First-principles data

hybrid DFT (HSE06) run on A15 V3Au (Pm-3n), +1.2% biaxial strain in the (001) plane finished: calculated energy band gap = 0.00 eV [lab value: unstrained V3Au (A15, Pm-3n): band gap 0 eV (a metal, no gap)]
HISS run on ordered In0.75Al0.25N (R3m) finished: average volume per atom = 13.9 Å³/atom
PET-OMat-S (machine-learned potential) run on Nb6RhGa (Pm-3) finished: speed of sound (longitudinal, polycrystalline) = 5.413 km s⁻¹, shear sound speed (polycrystalline) = 2.736 km s⁻¹, Debye temperature derived from elastic moduli = 352.3 K
DFT (PBEsol) run on AlWO4 (C2/m), +0.5% biaxial strain parallel to (010) finished: E_strain = 0.762 meV/atom, average in-plane stress (tensile positive) = 2.443 GPa
PET-OMAD-S (machine-learned potential) run on PtMgCuSb (F-43m) (remark: doubtful: the cell is unstable against strain in DFT) finished: single-crystal elastic constant C11 = 84.19 GPa, single-crystal elastic constant C12 = 116.5 GPa, single-crystal elastic constant C44 = 20.92 GPa
DFT (PBEsol) run on Mo7Ta (P4/mmm) finished: single-crystal elastic constant C33 = 472.5 GPa, single-crystal elastic constant C44 = 103.2 GPa, Poisson's ratio (Voigt–Reuss–Hill average) = 0.304, speed of sound (longitudinal, polycrystalline) = 6.188 km s⁻¹, shear sound speed (polycrystalline) = 3.286 km s⁻¹, Debye temperature derived from elastic moduli = 437.7 K
DFT (PBEsol) run on OsZrSi (P-62m) finished: compression modulus = 227 GPa
PET-MAD-S 1.6 (machine-learned potential) run on Sr5S4Te (I4/m) finished: E_f = -2.39 eV per atom
rSCAN run on zirconium monosulfide (P4/nmm), +1.6% (110) biaxial strain, out-of-plane dimension fixed (remark: doubtful) finished: ⟨v_F⟩ = 4.685 10⁵ m/s
PBEsol+D3(BJ) run on Ag2BrICl2 (P1) (remark: doubtful: it includes the strain energy of another functional's geometry) finished: ΔE_mix vs. Pm Ag2BrCl3 and Pm Ag2BrI3 = -4.122 meV/atom
AM05 run on AuScO2 (P6_3/mmc) finished: calculated energy band gap = 1.87 eV
optB88-vdW run on CuIrBa2 (R3m) finished: min. optical phonon freq. at Γ (imag. as negative) = 60.55 cm-1
AM05 run on AgLiO2 (C2/c) finished: hole eff. mass (directional harmonic avg.) = 1.968 mₑ
DFT (PBEsol) run on indium orthoarsenate (I-4) (remark: without LO-TO splitting) finished: maximum zone-center phonon frequency (no LO-TO splitting) = 842 cm-1
hybrid DFT (HSE06) run on B19 PdTi, +2.4% biaxial strain parallel to (100) finished: near-Fermi-level density of states (DOS, window half-width ≈ 0.2 eV) = 0.745 states/eV per atom, ⟨v_F⟩ = 3.645 10⁵ m/s, E_strain = 12.65 meV/atom, average in-plane stress (tensile positive) = 5.197 GPa
EAM (force field) run on ZrPdPt7 (Fmm2) finished: shear sound speed (polycrystalline) = 1.330 km s⁻¹, Debye temperature derived from elastic moduli = 178.8 K
DFT (PBEsol) run on ordered Mg0.25Zn0.75GeAs2 (P1) finished: compression modulus = 65 GPa
DFT (PBEsol) run on MoZr2N (Immm) finished: E_f = -0.75 eV per atom
MACE-MPA-0 (machine-learned potential) run on TaScCaBaO6 (F-43m) finished: highest Gamma-point phonon wavenumber of the calculated cell = 820.8 cm-1
r²SCAN+SOC run on Sn8AuAgIr2 (I4/mmm), +4.5% [001]/[100] shear strain finished: near-Fermi-level density of states (DOS, window half-width ≈ 0.4 eV) = 0.393 states/eV per atom, E_strain = 3.254 meV/atom, σ_shear = 1.004 GPa
mBJ run on ZrMg2O4 (C2/m) (remark: doubtful) finished: electron effective mass m* = 2.08 mₑ
MACE-MPA-0 (machine-learned potential) run on YLaNa2Se4 (P2/m) finished: Hill shear modulus = 20.13 GPa, modulus of elasticity (Hill average) = 50.18 GPa, Poisson's ratio (Voigt–Reuss–Hill average) = 0.246, speed of sound (longitudinal, polycrystalline) = 3.683 km s⁻¹, shear sound speed (polycrystalline) = 2.136 km s⁻¹, Debye temperature derived from elastic moduli = 233.1 K
MACE-MPA-0 (machine-learned potential) run on BiIn2SbS6 (Pmn2_1) finished: average volume per atom = 25.6 Å³/atom
DFT (PBEsol) run on Ni2ZnCa2 (Immm) finished: calculated energy band gap = 0.00 eV
DFT-LDA run on Pb3La4GeO4 (I4mm), lattice fixed to that of La4SnPb3O4 finished: calculated energy band gap = 0.00 eV
hybrid DFT (HSE06) run on CaCuP (P63/mmc) finished: average volume per atom = 18.6 Å³/atom
PET-OMat-S (machine-learned potential) run on Ta2Hf2C3N (Pmmm) finished: E_f = -1.00 eV per atom
rev-vdW-DF2 run on Se2PtS6 (C2/m) finished: highest Gamma-point phonon wavenumber of the calculated cell = 334.0 cm-1
DFT (r2SCAN) run on Au5Al (P4/mmm), on the lattice of Pt5Al finished: calculated energy band gap = 0.00 eV
PBEsol+DMFT run on Pt3Nb (Fmmm) finished: largest persistent d-electron local moment in the paramagnet = 0.097 Bohr magnetons, largest instantaneous d-electron local moment = 1.707 Bohr magnetons, quasiparticle mass enhancement 1/Z = 1.066
DFT-LDA run on Mg3S2Se (Immm) finished: E_f = -1.41 eV per atom
DFT (PBEsol) run on SnMgBr6 (R-3) (remark: without LO-TO splitting) finished: maximum zone-center phonon frequency (no LO-TO splitting) = 226 cm-1